First-principles data

bixbyite In₂O₃ (Ia-3), zinc substitutional on indium (Zn(In)), 24d Wyckoff site, 6-fold oxygen coordination, average distance 2.19 Å, chemical potentials equal to those of the pure elements by HSE06 (remark: not checked against measurements) => formation energy with Fermi level in mid gap 2.49 eV, most stable charge with Fermi level in mid gap -1 e, formation energy with Fermi level at valence band top (charge +2) 0.72 eV, formation energy with Fermi level at valence band top (charge +1) 1.47 eV, formation energy with Fermi level at valence band top (charge -1) 3.79 eV
tetragonal BaTiO3 (P4mm), H on O's site, on the 1b site with 2 Ti neighbours at a mean 2.05 Å, with the pure elements as reservoirs by r²SCAN with HSE06 band edges (remark: the perfect host is probably unstable at 0 K; not checked against measurements) => formation energy with Fermi level in mid gap 2.93 eV, most stable charge with Fermi level in mid gap 1 e
cubic GaSb, tantalum substitutional on gallium (Ta(Ga)), chemical potentials referenced to the elemental phases by HSE06 (remark: an unsure finite-size correction; a hybrid suits this metal reservoir poorly; not checked against measurements) => formation energy with Fermi level in mid gap 2.83 eV, most stable charge with Fermi level in mid gap 0.00 e, formation energy with Fermi level at valence band top (charge 0) 2.83 eV
monoclinic ordered Sc₀.₁₂₅Al₀.₈₇₅N (Cm), lanthanum substitutional on aluminum (La(Al)), ordered alloy, Wyckoff position 2a, coordinated by 4 N at an average distance of 1.91 Å, chemical potentials referenced to the elemental phases by rev-vdW-DF2 with HSE06 band edges (remark: not converged with the cell's size; not checked against measurements) => formation energy with Fermi level in mid gap 2.61 eV, most stable charge with Fermi level in mid gap 0.00 e
zinc-blende InP (F-43m), gadolinium substitutional on indium (Gd(In)), chemical potentials referenced to the elemental phases by rev-vdW-DF2 with HSE06 band edges (remark: the guest's 4f shell is frozen; not checked against measurements) => formation energy with Fermi level in mid gap -1.05 eV, most stable charge with Fermi level in mid gap 0.00 e
3C-SiC, interstitial fluorine (Fᵢ), chemical potentials referenced to the elemental phases by rev-vdW-DF2 with HSE06 band edges (remark: a lower state may be missing; not checked against measurements) => formation energy with Fermi level in mid gap 1.89 eV, most stable charge with Fermi level in mid gap -1 e
cubic perovskite SrTiO₃, interstitial fluorine (Fᵢ), chemical potentials referenced to the elemental phases by HSE06 (remark: a lower state may be missing; not checked against measurements) => formation energy with Fermi level in mid gap -0.74 eV, most stable charge with Fermi level in mid gap 1 e, formation energy with Fermi level at valence band top (charge +1) -2.40 eV, formation energy with Fermi level at valence band top (charge -1) 1.85 eV
zinc-blende Ge₀.₅Si₀.₅ (F-43m), strontium substitutional on germanium (Sr(Ge)), chemical potentials referenced to the elemental phases by r²SCAN with HSE06 band edges (remark: not converged with the cell's size; not checked against measurements) => formation energy with Fermi level in mid gap 3.20 eV, most stable charge with Fermi level in mid gap -1 e